The band of the O-H stretch of weakly hydrogen-bonded OH bonded to Si (the lower in wavenumber of 2 such; one mode per cell) at the reacting site before the step O-H* + Hf(MeCp)2Me(OMe) → O-Hf(MeCp)2(OMe)* + CH4 on alpha-cristobalite SiO2 (101) surface carrying 4.9 × 10¹⁴ single silanols/cm² (simulation cell of 1.6 nm²) was studied in rev-vdW-DF2 (remark: such values missed their lab check in r2SCAN+rVV10), where its harmonic wavenumber equals 3540 cm⁻¹.